[r2SCAN + harmonic transition-state theory] O vacancy near the interface of La-doped HfO2/SiO2 on Si(001), 1.8 Å into the amorphous HfO2 from interface 2, the first interface of SiO2 with HfO2, total charge +1, reaction: H in the O vacancy → the vacancy + H on a nearby anion (remark: one path at one site in one model; the products have a lower arrangement; only H's modes are counted; no tunnelling; not checked against measurements): kr,H/kr,D at 125 °C = 2.3, kr,H/kr,D at 400 °C = 1.8
[ωB97M-V/C-PCM//B3LYP-D4] the aqueous cleavage of the Ga-O bond of GaF2(H2O)-OGa(OH)2(H2O) (a cluster model of Ga2O3) by HF, 3 further explicit waters, etchant at 1 mol/L, a path on which the metal first binds the new group (remark: this method missed its lab check; includes the metal's uptake of water; the metal may hold too few waters; forms with a further bridge, which can be much lower, were left out): Gibbs free energy of association of the separated reactants into the reactant complex at 25 °C = -10.6 kJ/mol, relative Gibbs energy of TS1 (Ga-F bond forming and H transfer, 25 °C, separated reactants taken as zero) = -13.9 kJ/mol, Gibbs free energy of the intermediate (bond intact, new non-water ligand on the metal) relative to the separated reactants at 25 °C = -26.0 kJ/mol, G_rel(TS2) at 25 °C (Ga–O bond rupture, isolated reactants = 0) = -15.8 kJ/mol, ΔG(separated reactants → product complex) at 25 °C = -26.3 kJ/mol
[r2SCAN-D4//ωB97X-D3(BJ)] S⁺ + Mg + 2e⁻ channel in the electron ionization of gas-phase MgS (remark: not checked against measurements): thermochemical threshold at 0 K = 12.70 eV
[r²SCAN] Ti-substituted HfO2 (monoclinic, P21/c) with a Ti cation fraction of 6.25%, polar-phase (001) in-plane lattice, ε∥ = 0%, this phase in its lowest-energy epitaxial orientation, single quasirandom Hf30Ti2O64 supercell (remark: not checked against measurements): mean static dielectric constant at fixed strain = 19.0, static relative permittivity perpendicular to the film plane, strain held fixed, long axis along the normal and twofold axis lying in the plane = 15.8, average high-frequency dielectric constant ε∞ = 4.70, ε_min^S (static, smallest principal value) = 15.2, middle principal static relative permittivity at fixed strain = 20.7, ε_max^S (static, largest principal value) = 21.1
[r2SCAN+rVV10] bare Cu(111), surface Cu atom (bonded to H and 9 Cu; level with the adsorbate-free surface's top heavy atom; one of 4 alike) beside reacted GeH2 (split into Ge (on Cu) and 2 × H (on Cu)), coverage 1.14 per nm² (remark: other products may be lower): bonded Cu–H distance = 1.72 Å, length of the shortest copper–copper bond = 2.51 Å, longest Cu–Cu bond = 2.55 Å
[LDA on r2SCAN+rVV10 geometries] SrRuO3/t-PbTiO3 (P4mm)/SrRuO3 (001) junction with SrO-terminated electrodes at zero bias (short circuit), 17 cation planes thick, ending in TiO2, cubic perovskite SrRuO3 strained to fit the film, abrupt single-domain model, with Zr in place of all the outermost cations at its top interface, polarized away from the top interface (remark: not checked against measurements; sensitive to spin; carriers spilled into the film in r2SCAN+rVV10, so barriers and fields reflect a pinned band edge, not the interface; sensitive to spin in the reference capacitor; carriers spilled into the film in r2SCAN+rVV10, so barriers and fields reflect a pinned band edge, not the interface in the reference capacitor): Δ(E_CBM − EF) at the top interface relative to the stoichiometric termination = -0.39 eV
[ωB97X-D3(BJ)] gas-phase protolysis Ir(acac)(cod) + HI → Ir(cod)I + Hacac, Hacac: acetylacetone (enol), acac: acetylacetonate, cod: 1,5-cyclooctadiene: reacting Ir-O bond length in reactant 1 = 2.06 Å, Mayer bond order in reactant 1 of the Ir–O bond involved in the reaction = 0.87, Ir Hirshfeld charge (first reactant) = 0.20 e, internuclear distance of the reacting H–I bond in the second reactant = 1.61 Å, Mayer's bond order for the reacting hydrogen-iodine bond in the second-listed reactant = 0.99
[r2SCAN+rVV10//rev-vdW-DF2] decomposition of adsorbed CCHCHCC to adsorbed CHCHCC and adsorbed atomic carbon on Al/Ir-terminated IrAl(110) (remark: the same calculation in rev-vdW-DF2 missed its lab check; the barrier may be too low, as DFT didn't follow the whole path): barrier height from the adsorbed reactant to the transition state = 1.82 eV
[r2SCAN on HSE06 geometries] bixbyite indium sesquioxide, Cu dopant on an In site (CuIn), charge 0, spin 1, on the In site with 6 O at a mean 2.18 Å, about S6 symmetry, nucleus: In with 6 O at 2.14 to 2.23 Å, 6.36 Å from the atom with the most spin, mean of 6 alike (remark: the sign means little, as η is near 1): ¹¹⁵In nuclear quadrupole coupling constant = 98.6 MHz
[scalar-relativistic r2SCAN] isolated neutral Se–Rb atom pair, lowest-energy state found, zero impact parameter, as a function of c.m. collision energy (remark: not checked against measurements): r_min at 1 eV = 2.083 Å, r_min at 3 eV = 1.958 Å, r_min at 10 eV = 1.717 Å, r_min at 30 eV = 1.433 Å, r_min at 100 eV = 1.127 Å, r_min at 300 eV = 0.855 Å
[RPBE//r2SCAN+rVV10] Ru(10-10) + 4.4 O/nm² (adsorbed on the bare surface), reaction 1/2 O2(g) → O(surface), 0.92 nm² slab cell (remark: r2SCAN+rVV10 missed its lab check; r2SCAN+rVV10's magnetism here may be an artefact): average reaction energy from zero to this coverage = -2.43 eV, mean differential reaction energy over the coverage step from 2.2 per nm² to this coverage = -2.44 eV
[ωB97M-V//ωB97X-D3(BJ)] gaseous RuMe(CO), name: carbonyl(methyl)ruthenium: cation energy change on optimisation from the neutral molecule's geometry = -0.19 eV
[HSE] beta-Si3N4 (P63/m), interstitial Au, in its lowest form at each charge (remark: the supercell may bias an open shell's anisotropy; not checked against measurements): dE_f/dε for biaxial strain in the (001) plane, tension positive, q = 0 = -181 meV/%, slope of defect formation energy vs. axial tensile strain, uniaxial stress in the [100] direction, q = 0 = -52 meV/%
[HSE] elemental silicon, Sc interstitial (Sc_i), charge 0, spin 3/2, about Td symmetry, nucleus: Si with 4 Si at 2.35 Å, 9.73 Å from the atom with the most spin, mean of 12 alike (remark: the ground state is unsure; sensitive to the k-mesh; the isotropic part lacks core polarization): ²⁹Si principal hyperfine coupling constant (smallest in magnitude) = -3.29 MHz, median-magnitude eigenvalue of A(²⁹Si) = -3.38 MHz, ²⁹Si A-tensor eigenvalue of greatest magnitude = -3.48 MHz
[r2SCAN+rVV10] charge-compensated Ca-doped tetragonal ZrO2 (P42/nmc) with Ca on 6.25% of cation sites and vacancies on 3.12% of O sites, polar-phase (001) in-plane lattice, ε∥ = -2%, this phase in its lowest-energy epitaxial orientation, single quasirandom Zr30Ca2O62 supercell (remark: not checked against measurements): average high-frequency dielectric constant ε∞ = 4.97
[r2SCAN+rVV10] bare TiN(100), surface Ti atom (bonded to 5 N, and to O of the adsorbate; 0.1 Å below the adsorbate-free surface's top heavy atom; one of 2 alike) beside the adsorbed product of the step Ru(dmbd)(CO)3 → Ru(dmbd)(CO)2* + CO* (dmbd = 2,3-dimethylbutadiene), coverage 0.86 per nm² (remark: the product may have lower forms): shortest Ti–N bond length = 2.06 Å, maximum Ti–N bond length = 2.12 Å, bond length between surface Ti and adsorbate O = 2.24 Å
[PBEsol on rescaled r2SCAN geometries] cubic cobalt disilicide (Fm-3m, no. 225), self-supporting film (orientation (111), thickness 0.92 nm), 9 atomic layers thick, terminated on each side by Si 0.77 Å above the next Co plane before relaxation, current in the [1-21] direction at 300 K (remark: not checked against measurements): ballistic conductance per unit width = 11.6 G₀/nm, ballistic conductance normalised to cross-sectional area = 0.981 ×10¹⁵ S/m², per-area ballistic conductance ratio (G/A)/(G/A)_bulk = 1.20, electrical conductivity normalized to the bulk value for the same constant relaxation time = 0.734
[LAK on r2SCAN geometries] amorphous In-Ga-Zn-O (In:Ga:Zn = 2:1:2), O atom (bonded to 2 In and 2 Zn; 3.92 Å from the defect) at interstitial H (charge +1; as a hydroxyl; nearest metals Zn at 2.4 Å, In at 2.5 Å, Ga at 2.5 Å, Ga at 2.5 Å and Zn at 2.6 Å) (remark: such values missed their lab check; a learned potential made the glass): ¹⁷O NMR quadrupolar coupling parameter C_Q = -1.37 MHz
[RPBE] cubic scandium trialuminide (Pm-3m, no. 221), L12 structure, in shear on (111) along [11-2], other stresses relaxed (remark: not checked against measurements): γ_eng at τ_peak = 21 %
[ωB97M(2)//PBE0-D3(BJ)] gas-phase reaction BiMe2(CF3) → BiMe2 + CF3 (remark: not checked against measurements): reaction enthalpy for bond cleavage at 298 K = 227.5 kJ/mol
[transition-state theory on PBE0-D3(BJ)] the gas-phase reaction TaHCl4 → TaCl3 + HCl (remark: not checked against measurements; the saddle lies below the separated products; a ground state's spin is unsure): log10 of the high-pressure-limit unimolecular rate constant k∞ in s⁻¹ at 200 °C = -12.8, log10 of the high-pressure-limit unimolecular rate constant k∞ in s⁻¹ at 300 °C = -8.2, log10 of the high-pressure-limit unimolecular rate constant k∞ in s⁻¹ at 400 °C = -4.9
[transition-state theory on r2SCAN+rVV10] pristine W(110), reaction [C5H4N]* + Mo(NtBu)2(NMe2)2 → NMe2* + [C5H4N]Mo(NtBu)2(NMe2)* (Mo(NtBu)2(NMe2)2 = bis(tert-butylimido)bis(dimethylamido)molybdenum) at a full inhibitor layer of pyridine (bound by pyridine → C5H4N* + ½ H2; 4.7 per nm²), 1.48 nm² surface unit cell, gas-phase pressure of 10 Pa (remark: not checked against measurements; from a constrained structure, not a true saddle; the final products' energy is unknown; with estimated vibrations): log10 of the site-normalised net rate (s⁻¹) at 150 °C, parallel reactions not considered = -58.5, log10 of the site-normalised net rate (s⁻¹) at 250 °C, parallel reactions not considered = -48.6, log10 of the site-normalised net rate (s⁻¹) at 350 °C, parallel reactions not considered = -41.9
[transition-state theory on HSE06-D3(BJ)//r2SCAN+rVV10] amorphous Al2O3 with 7.2 OH per 100 Å² of surface, reaction OH* + benzotriazole → C6H4N3* + H2O, 1.11 nm² surface unit cell, gas-phase pressure of 10 Pa (remark: r2SCAN+rVV10 missed its lab check on sticking probabilities; a higher saddle may lie on the way; includes a surface proton's move; one patch of a glass that a learned potential made; other bonds change too; the slab has a lower form): Arrhenius activation energy at 250 °C, relative to the adsorbed state = 0.47 eV, log10 of the surface reaction rate constant relative to the adsorbed state, k in s⁻¹, T = 250 °C = 7.8
[ωB97M-V/C-PCM//B3LYP-D4] the aqueous cleavage of the In-Sb bond of InCl2(H2O)-SbH2 (a cluster model of InSb) by HF, 3 further explicit waters, etchant at 1 mol/L, a path on which the metal first binds the new group (remark: this method missed its lab check; the change with temperature is unreliable; the metal has fewer neighbors than in many solids, so may react far more easily than its film; the metal may hold too few waters; ωB97M-V's barriers on metals are below measured ones): log10 of the pseudo-first-order Eyring rate constant per bond in s⁻¹ at 80 °C and 1 mol/L etchant = -6.7